- single vanadium atom on the (100) face of molybdenum: DFT-PBEsol distance to the nearest Mo atom (at the easiest hop's saddle) 2.17 Å, height above the clean surface's outermost atom (at the easiest hop's saddle) 1.00 Å, Bader charge (at the easiest hop's saddle) 0.36 e, magnitude of its Hirshfeld spin moment (at the easiest hop's saddle) 0.00 μB